Calculated properties

B3LYP-D4/C-PCM with no outer waters gives aqueous [Ce(C2H3O2)2(OH)(H2O)3] (distorted dodecahedral, doublet, ligand bound by 4 carboxyl O; ligand, in any protonation state: acetate) a highest harmonic wavenumber of 3841 cm-1.

HSE06 on r2SCAN geometries predicts that a Ga atom (bonded to 4 O; 3.63 Å from the defect) at an O vacancy holding one H (charge -1; as H on metal; the missing O was bonded to 3 Ga; nearest metals Ga at 1.5 Å, Ga at 1.8 Å, Ga at 2.2 Å, Ga at 3.3 Å and Ga at 3.4 Å) in Ga<sub>2</sub>O<sub>3</sub> in the amorphous phase (remark: such values missed their lab check; a learned potential made the glass; metals trap two of the electrons) has a quadrupole coupling C_Q of ⁷¹Ga of -17.3 MHz.

PBEsol predicts that 8-formula-unit perovskite CaTiO<sub>3</sub> supercell with 1 K for Ca and 1 Ta for Ti (one quasi-random cell, stress-free, space group P1, pseudocubic axes a ≤ b ≤ c) (remark: not checked against measurements; the perovskite cell's tilts and polarity may come from its cation order; includes local shifts around the defects) has a mean polar displacement of Ti along a of 0.020 Å, a mean polar displacement of Ti along b of 0.042 Å and a mean polar displacement of Ti along c of 0.073 Å.

r2SCAN+rVV10 gives a monolayer of SnS-type Pb<sub>2</sub>STe whose upper sublayer holds Pb and S and whose lower sublayer holds Pb and Te (uniform polarization reversal at fixed lattice, s is the path length over all atoms) (remark: not checked against measurements) a polar displacement of the metals along the armchair axis at s = 0.12 Å of 0.24 Å, a polar displacement of the metals along the armchair axis at s = 0.23 Å of 0.19 Å, a polar displacement of the metals along the armchair axis at s = 0.37 Å of 0.10 Å, a polar displacement of the metals along the armchair axis at s = 0.5 Å of 0.01 Å, a polar displacement of the metals along the armchair axis at s = 0.59 Å of -0.05 Å and a polar displacement of the metals along the armchair axis at s = 0.71 Å of -0.13 Å.

r2SCAN predicts that S on Si's site next to interstitial N in diamond cubic Si (Fd-3m) (charge 0, Cs symmetry, local vibrational mode: the 2nd highest of 3) (remark: may depend on the cell's size and k-points) has a share of the mode's kinetic energy (on the defect's N) of 0.59, a share of the mode's kinetic energy (on a Si 1.74 Å from the defect's N) of 0.31, a share of the mode's kinetic energy (on a Si 1.71 Å from the defect's N) of 0.06, a share of the mode's kinetic energy (on a Si 1.77 Å from the defect's N) of 0.02 and an angle of the motion from a ⟨111⟩ direction (for the defect's N) of 26 degrees.

rev-vdW-DF2//r2SCAN+rVV10 predicts that the reaction 1/2 F2(g) → F(surface) on bare Rh(111) following fluorine adsorption, 5.4 × 10¹⁴ cm⁻² F added (0.75 nm² cell) (remark: r2SCAN+rVV10 missed its lab check; r2SCAN+rVV10's magnetism here may be an artefact) has a mean reaction energy (from zero up to this coverage) of -2.53 eV and a mean reaction energy (from 4.0 per nm² up to this coverage) of -2.37 eV.

binary-encounter-Bethe (BEB) theory on G0W0 levels//ωB97X-D3(BJ) predicts that gaseous Cu(acac)(thf) (name: (acetylacetonato)(tetrahydrofuran)copper) (remark: not checked against measurements) has a total electron-impact ionization cross section at 50 eV of 30.7 Å², a total electron-impact ionization cross section at 70 eV of 33.3 Å², a total electron-impact ionization cross section at 100 eV of 33.3 Å², a total electron-impact ionization cross section at 200 eV of 28.0 Å², a total electron-impact ionization cross section at 500 eV of 17.4 Å² and a total electron-impact ionization cross section at 1000 eV of 10.9 Å².

r2SCAN+rVV10 gives trisilylamine adsorbed on fluorinated anatase TiO2(101), with 5.2 terminal F and 5.2 bridging F per nm² (coverage 0.86 per nm², intact) (remark: the gap nearly closes, so it's sensitive to the cell and method; at best metastable, as a reacted form is lower in r2SCAN+rVV10) a net Bader charge on the adsorbate of 0.06 e and a vacuum level shift on adsorption of -0.06 eV.

r2SCAN predicts that an O atom (bonded to 2 Ga and 1 Zn; 3.65 Å from the defect) at an O vacancy holding two H (charge 0; as two H on metals; the missing O was bonded to 1 In, 1 Ga and 1 Zn; nearest metals Zn at 2.1 Å, Ga at 2.2 Å, In at 2.6 Å, Ga at 2.8 Å and Zn at 3.1 Å) in amorphous oxide with a metal composition of In:Ga:Zn = 1:4:1 (remark: such values missed their lab check; a learned potential made the glass) has a quadrupole coupling C_Q of ¹⁷O of 6.25 MHz and a field-gradient asymmetry η of 0.22.

harmonic transition-state theory on optB88-vdW//rev-vdW-DF2 predicts that the reaction SiN(CH3)2* + H* → HN(CH3)2* + Si* on Sc/Si-terminated ScSi(010) (axes c < a < b) (remark: the same calculation in rev-vdW-DF2 missed its lab check on barriers; a lower path, on which other bonds change too, may exist) has a log10 of the forward rate constant in s⁻¹ (200 °C, per site at unit coverages) of -7.2, a log10 of the forward rate constant in s⁻¹ (300 °C, per site at unit coverages) of -3.6, a log10 of the forward rate constant in s⁻¹ (400 °C, per site at unit coverages) of -1.1 and a log10 of the backward rate constant in s⁻¹ (300 °C, per site at unit coverages) of -3.1.

HSE06 gives a substitutional Mo impurity at the Al site (Mo<sub>Al</sub>) in Al<sub>8</sub>SbAs<sub>7</sub> (No. 216) (an ordered alloy, on the 16e site with 3 As + 1 Sb neighbours at a mean 2.49 Å) (remark: a charge may not be stable) a lowest stable charge of -1 e.

RPBE//rev-vdW-DF2 gives SiH<sub>3</sub>Cl(ads) → SiH<sub>2</sub>Cl(ads) + H(ads) on WSi<sub>2</sub>(112) (tetragonal, Si termination, Cl precoverage 8.0 nm⁻²) (1.24 nm² cell) (remark: the surface itself rearranges; the layer rearranges into a lower form than its reference; the layer rearranges into a higher form than its reference, and a lower one may exist; the layer has a lower arrangement that the search missed; may include a further rebuilding of the surface) a reverse activation barrier from the separately adsorbed products of 1.36 eV.

RPBE//rev-vdW-DF2 gives CH<sub>3</sub>C(CH)NC(CH<sub>2</sub>)NC(CH<sub>2</sub>)CH<sub>2</sub>(ads) → CH<sub>3</sub>C(C)NC(CH<sub>2</sub>)NC(CH<sub>2</sub>)CH<sub>2</sub>(ads) + H(ads) on Al/Cu-terminated η2-CuAl(001) in the b < c < a axis setting an activation barrier from the adsorbed reactant of 1.76 eV.

rev-vdW-DF2 gives the reaction Ru(Me-amd)2(CO)2* → Ru(CH3NC(CH3)NCH2)(Me-amd)(CO)2* + H* on Ru(0001) precovered with 4.4 C2H5 per nm² (1.59 nm² cell, Me-amd: N,N'-dimethylacetamidinate) (remark: this method missed its lab check on clean surfaces' barriers; the layer rearranges into a higher form than its reference, and a lower one may exist; the search may have missed a lower arrangement of the layer; it binds differently on the clean surface) an energy of the transition state less that on the clean surface, both relative to the gas of 2.88 eV.

r2SCAN ΔSCF on r2SCAN+rVV10 geometries gives a Si atom (bonded to 3 H and N, and to N of the surface) of intact adsorbed SiH3(NMe2) on bare AlN(10-10) (coverage 1.08 per nm²) (remark: not checked against measurements; at best metastable, as a reacted form is lower) a core-level Si 2p3/2 binding-energy shift (relative to Si bonded to 3 H and N in gaseous SiH3(NMe2)) of -0.57 eV, an initial-state part of the Si 2p3/2 shift (relative to Si bonded to 3 H and N in gaseous SiH3(NMe2)) of 1.23 eV and a final-state (screening) part of the Si 2p3/2 shift (relative to Si bonded to 3 H and N in gaseous SiH3(NMe2)) of -1.80 eV.

HSE06 gives the As_Ga substitutional defect near the Al<sub>2</sub>O<sub>3</sub>/In<sub>0.5</sub>Ga<sub>0.5</sub>As(110) interface (5.0 Å into the In0.5Ga0.5As from interface 2, the lower (110) face of In0.5Ga0.5As against Al2O3, at a site bonded to 4 As) (remark: one site in one model; this method missed its lab check) an effective correlation energy U (charge +1) of 0.30 eV.